{"formula": "Na5YMo4O16", "sg": "I4_1/a, No. 88", "xc": "r2SCAN meta-GGA", "mn* parallel to the (001) plane [mₑ]": 4.2, "electron effective mass along c [mₑ]": 7.7}
{"formula": "BiO(NO3)", "sg": "Aem2", "xc": "r2SCAN+rVV10 shifted to the HSE06 gap", "index of refraction for a-polarized light (589 nm)": 2.10, "refractive index along the b axis at 589 nm": 2.19, "refractive index along the c axis at 589 nm": 2.03}
{"formula": "LiTl3Zr2S6", "sg": "C2/m, No. 12", "xc": "r2SCAN shifted to the HSE06 gap", "calculated absorption onset relative to the band gap [eV]": 0.75, "optical absorption edge at 10 μm⁻¹ (direct transitions only) [eV]": 2.74, "coefficient of direct absorption for 589 nm light [per μm]": 0.15, "ideal solar cell efficiency for a 0.5 μm thick absorber with direct absorption only [%]": 11.3}
{"formula": "Zr4Co3Ge", "sg": "Pm, No. 6", "xc": "r2SCAN meta-GGA", "shear modulus G [GPa]": 47.0, "E-modulus [GPa]": 125, "Poisson's ratio (μ)": 0.33, "ρ_calc [g/cm³]": 7.44, "bulk modulus (K) [GPa]": 124, "A^U": 1.9}
{"formula": "Sc6C3S", "sg": "P21/m", "xc": "r2SCAN meta-GGA", "Sc 3d PDOS per atom integrated over occupied states": 1.8, "mean energy of the filled scandium 3d states measured from the Fermi level [eV]": -2.39, "C 2p PDOS per atom integrated over occupied states": 3.5, "mean energy of the filled carbon 2p states measured from the Fermi level [eV]": -2.38, "S 3p PDOS per atom integrated over occupied states": 4.8, "mean energy of the filled sulfur 3p states measured from the Fermi level [eV]": -5.16}
{"formula": "RuRhIn2", "sg": "Fm-3m", "xc": "r2SCAN meta-GGA", "remark": "metallic, and in good metals electrons carry most of the heat", "Pugh's ductility index (B/G)": 2.05, "longitudinal sound velocity vL [km/s]": 5.18, "S-wave velocity VS [km/s]": 2.81, "average speed of sound [km/s]": 3.14, "TD [K]": 368, "κ_min [W m⁻¹ K⁻¹]": 0.93}
{"formula": "PuO2", "sg": "Fm-3m, No. 225", "xc": "HSE06 hybrid DFT", "calculated lowest direct bandgap [eV]": 3.26}
{"formula": "K4As2Se5", "sg": "P2_1/c, No. 14", "xc": "r2SCAN+rVV10 shifted to the HSE06 gap", "calculated absorption onset relative to the band gap [eV]": 0.02, "optical absorption edge at 10 μm⁻¹ (direct transitions only) [eV]": 2.17, "ideal solar cell efficiency for a 0.5 μm thick absorber with direct absorption only [%]": 20.9}
{"formula": "Mo3Cr3Ge2", "sg": "Pmm2, No. 25", "xc": "r2SCAN meta-GGA", "Fermi-level DOS projected onto Mo 4d orbitals (per eV per Mo atom)": 0.62, "Fermi-level DOS projected onto Cr 3d orbitals (per eV per Cr atom)": 0.74, "Fermi-level DOS projected onto Ge 4s orbitals (per eV per Ge atom)": 0.019, "Fermi-level DOS projected onto Ge 4p orbitals (per eV per Ge atom)": 0.13}
{"formula": "RbPtPb2", "sg": "Cmcm, No. 63", "xc": "r2SCAN meta-GGA", "average Rb Bader charge [e]": 0.74, "average Pt Bader charge [e]": -1.01, "average Pb Bader charge [e]": 0.14}
{"formula": "Na2SiO2(OH)2·4H2O", "sg": "P-1", "xc": "r2SCAN+rVV10", "H 1s PDOS per atom integrated over occupied states": 0.4, "DOS-weighted average of E − E_VBM over occupied H 1s states [eV]": -6.28, "Si 3p PDOS per atom integrated over occupied states": 0.9, "DOS-weighted average of E − E_VBM over occupied Si 3p states [eV]": -3.65, "O 2p PDOS per atom integrated over occupied states": 5.1, "DOS-weighted average of E − E_VBM over occupied O 2p states [eV]": -2.71}
{"formula": "TiRhPdIn", "sg": "F-43m, No. 216", "xc": "r2SCAN meta-GGA", "Fermi-level DOS projected onto Ti 3d orbitals (per eV per Ti atom)": 1.19, "Fermi-level DOS projected onto Rh 4d orbitals (per eV per Rh atom)": 0.86, "Fermi-level DOS projected onto Pd 4d orbitals (per eV per Pd atom)": 0.45, "Fermi-level DOS projected onto In 5s orbitals (per eV per In atom)": 0.039, "Fermi-level DOS projected onto In 5p orbitals (per eV per In atom)": 0.50}
{"formula": "Th(HSO4)2(SO4)", "sg": "P-1", "xc": "r2SCAN meta-GGA", "bulk modulus (K) [GPa]": 40.6}
{"formula": "GaSF", "sg": "Pnnm, No. 58", "xc": "r2SCAN+rVV10", "Ga 4s PDOS per atom integrated over occupied states": 0.8, "DOS-weighted average of E − E_VBM over occupied Ga 4s states [eV]": -6.32, "Ga 4p PDOS per atom integrated over occupied states": 1.2, "DOS-weighted average of E − E_VBM over occupied Ga 4p states [eV]": -4.14, "S 3p PDOS per atom integrated over occupied states": 4.4, "DOS-weighted average of E − E_VBM over occupied S 3p states [eV]": -1.96}
{"formula": "La3In2Ga", "sg": "P-3m1, No. 164", "xc": "r2SCAN meta-GGA", "K0 [GPa]": 53}
{"formula": "Pd7Ge2Sb", "sg": "I4/mmm, No. 139", "xc": "r2SCAN meta-GGA", "interband contribution to ε2 at 3 eV": 11, "interband contribution to ε2 at 5 eV": 6.8}